Computed values

Ga3PtSr (I4mm); DFT-r2SCAN; formation energy per atom: -0.7 eV atom⁻¹
Al4Mo2Sc (I4/mmm), (101) surface plane, 16.5 Å thick film; DFT-PBEsol; density of states N(E) averaged over approximately EF ± 0.2 eV: 0.523 states/eV per atom
Cs2H4Ni (I4/mmm); MS0; theoretical minimum direct band gap: 1.561 eV
Bi2O2Se (C2/c), (100) surface, 8.3 Å film; r²SCAN+D4; theoretical minimum direct band gap: 2.084 eV
ordered CdSi0.25Ge0.75PAs (P1); PBE0 (remark: doubtful: it includes the strain energy of another functional's geometry); energy of mixing ΔE_mix (reference states: CdSiPAs and CdGePAs, both in space group Cc): 0.566 meV atom⁻¹
Sr2Ag2Ge (C2/c); HSEsol; theoretical VBM–CBM gap: 0.0 eV
Zr5Ti3O4 (Cm); SevenNet-l3i5 (machine-learned potential); formation energy per atom: -1.8 eV atom⁻¹
N3WY (Pmc2_1), (010) surface plane, 11.8 Å thick film; TASK; E_vac − E_VBM: 4.9 eV
In2LaRh (Cmcm), (001) surface plane, 15.8 Å thick film; optB88-vdW; density of states N(E) averaged over approximately EF ± 0.2 eV: 0.559 states/eV per atom
CGe9 (Imm2); DFT-r2SCAN; formation energy per atom: 0.2 eV atom⁻¹
Hg4O8SrZn3 (R-3m); DFT-HSE06; mh* (harmonic average over directions): 1.196 m₀; energy of mixing ΔE_mix (reference states: HgZnO2 and HgSrO2, both in space group R-3m): 58.95 meV atom⁻¹
AlMnSi (I4mm); DFT-PBEsol; theoretical VBM–CBM gap: 0.5 eV